Calculated properties

Within DFT-PBEsol, 2-MnP4 (P-1) (+2% biaxial strain in the (010) plane, other dimensions held) is found to have an energy relative to the unstrained structure of 14.44 meV/atom and an average in-plane stress (σ_xx + σ_yy)/2 (tensile > 0) of 7.751 GPa.
HfAuAl intermetallic (#216) (-0.5% (001) biaxial strain) was studied in DFT (LDA), where its energy relative to the unstrained structure equals 0.652 meV/atom and its average in-plane stress (σ_xx + σ_yy)/2 (tensile > 0) equals -1.054 GPa.
Within DFT (r2SCAN), Cs2H2FCl3 (Fmm2) (-1.2% uniaxial strain along [100]) is found to have an energy relative to the unstrained structure of 0.170 meV/atom and a uniaxial stress (tension positive) of -0.161 GPa.
thortveitite (Sc2Si2O7) (C2/m) (-1.2% biaxial strain in the (001) plane) was studied in rigid-ion Morse (force field), where its energy relative to the unstrained structure equals 2.563 meV/atom and its average in-plane stress (σ_xx + σ_yy)/2 (tensile > 0) equals -2.982 GPa.
Within SevenNet-l3i5 (machine-learned potential), Tl3TeBr (C2/m) (-3% biaxial strain in the (100) plane) is found to have an energy relative to the unstrained structure of 3.426 meV/atom and an average in-plane stress (σ_xx + σ_yy)/2 (tensile > 0) of -0.467 GPa.
Within DFT (r2SCAN), Sr3Ag2Mg2P4 (strontium silver magnesium phosphide) (#164) (-2% (10-10) biaxial strain) is found to have an energy relative to the unstrained structure of 7.481 meV/atom and an average in-plane stress (σ_xx + σ_yy)/2 (tensile > 0) of -2.651 GPa.
Within DFT-PBEsol, MgCdZnO3 (magnesium cadmium zinc oxide) (#156) (-1% (0001) biaxial strain) is found to have an energy relative to the unstrained structure of 1.581 meV/atom and an average in-plane stress (σ_xx + σ_yy)/2 (tensile > 0) of -1.885 GPa.
Within r²SCAN+D3(BJ)-ATM, CdBa2TeO6 (#148) (+2.4% (0001) biaxial strain) is found to have an energy relative to the unstrained structure of 10.97 meV/atom and an average in-plane stress (σ_xx + σ_yy)/2 (tensile > 0) of 4.928 GPa.
Within DFT (LDA), Ge5SSe3Te (#160) (-1% (0001) biaxial strain) (remark: doubtful: it relaxed to a cell whose proportions differ from the given one's by over 8%) is found to have an energy relative to the unstrained structure of 1.620 meV/atom and an average in-plane stress (σ_xx + σ_yy)/2 (tensile > 0) of -1.162 GPa.
Within MACE-MPA-0 (machine-learned potential), CuIn intermetallic (#194) ([1-100] axis strained uniaxially by +1.5%) is found to have an energy relative to the unstrained structure of 0.237 meV/atom and a uniaxial stress (tension positive) of 0.245 GPa.
InCl2Br (#12) (+3% shear, axes [010] and [001]) was studied in PET-OMat-S+D3(BJ) (machine-learned potential), where its energy relative to the unstrained structure equals 0.604 meV/atom and its shear stress equals 0.222 GPa.
Within vdW-DF3-opt1, 1T-HfSe2 (#164) (+3.6% shear, axes [1-100] and [11-20]) is found to have an energy relative to the unstrained structure of 4.813 meV/atom and a shear stress of 1.733 GPa.